First-principles data

When the Σ13 (431)[-111] symmetric tilt grain boundary in fluorite NiSi2 is calculated with DFT (r2SCAN), the shortest Ni–Ni interatomic distance is 2.72 Å, the shortest nickel-silicon distance is 2.20 Å and the shortest Si–Si interatomic distance is 2.30 Å. We ran rev-vdW-DF2 on O3-NiO2 and found that its minimum Ni-Ni distance is 2.806 Å, its shortest nickel-oxygen distance is 1.875 Å and its minimum O-O distance is 2.487 Å.